r2SCAN with HSE06 band edges run on Bi₂O₃ in P-42₁c, Cl at the O position, Wyckoff position 8e (0.18, 0.21, 0.55), at the chemical potential limit most favorable to the defect finished: formation energy (EF = Eg/2) = 0.17 eV
r2SCAN with HSE06 band edges run on wurtzite AlN, Cl at the N position, at the allowed chemical potentials that minimize its formation energy finished: formation energy (EF = Eg/2) = 2.75 eV
r2SCAN with HSE06 band edges run on AlGeO₃ in P-31m, Cl at the O position, at the allowed chemical potentials that minimize its formation energy finished: formation energy (EF = Eg/2) = 1.99 eV
r2SCAN with HSE06 band edges run on Sr2O(CN2) in R-3m, interstitial Sr, in the growth that favours it most (remark: further charges may be stable) finished: formation energy (EF = Eg/2) = 1.59 eV